gaseous SiH3(nPr), name: propylsilane by G0W0@ωB97X-D3(BJ)//ωB97X-D3(BJ) (remark: not checked against measurements) → ionization energy of occupied level 11, counted from the highest, degenerate levels grouped 22.3 eV, ionization energy of occupied level 12, counted from the highest, degenerate levels grouped 25.0 eV